Calculated properties

Crystal; System; Theory; Remark; Standard Gibbs free energy change at 25 °C [kJ/mol]
aqueous conversion of [Ga(CH2N5)(CH3N5)(OH)2(H2O)] (trigonal bipyramidal, singlet, ligand bound by 2 ring N, protonated at ring N) to [Ga(CH2N5)(CH3N5)(OH)2] (tetrahedral, singlet, ligand bound by 2 ring N, protonated at ring N); "balanced by liquid water; ligand, in any protonation state: 5-aminotetrazolate"; r2SCAN-D4/SMD//B3LYP-D4 with no outer waters; not checked against measurements; -6.1
aqueous conversion of [La(NO3)(OH)(H2O)6]⁺ (distorted dodecahedral, singlet, ligand bound by 1 O) to [La(NO3)(OH)(H2O)5]⁺ (dodecahedral, singlet, ligand bound by 2 O); "balanced by liquid water; ligand, in any protonation state: nitrate"; LC-ωPBE-D3(BJ)/SMD//B3LYP-D4 with no outer waters; not checked against measurements; -17.6
aqueous conversion of [Te(C2HO4)(OH)3(H2O)2] (octahedral, singlet, ligand bound by 1 carboxyl O, protonated at carboxyl O) to [Te(C2O4)(OH)2(H2O)2] (octahedral, singlet, ligand bound by 2 carboxyl O); "balanced by liquid water; ligand, in any protonation state: oxalate"; ωB97M-V/SMD//B3LYP-D4 with 12 explicit outer waters and a learned potential's vibrations; "not checked against measurements; unsure by about 10 kJ/mol"; 16.0
aqueous conversion of [CeF3(H2O)4] (pentagonal bipyramidal, doublet) to [CeF3(H2O)4] (capped trigonal prismatic, doublet); -; ωB97M-V/SMD//B3LYP-D4 with 12 explicit outer waters and a learned potential's vibrations; "not checked against measurements; unsure by about 10 kJ/mol"; 12.0